* 4H polytype of SiC containing 10^18.3 Al dopant atoms/cm³ after growth at 2200 °C in a 10^−1 bar hydrogen ambient with anion share 1: r2SCAN (remark: hydrogen from H2 or its compound with the anion, whichever gives it the lower chemical potential; in holes, at the solubility limit) log10 of the doping limit per cm³ 20.65
* Cs2PdCl2F2 (Cmmm): r2SCAN+rVV10 volume 27.1 Å³ per atom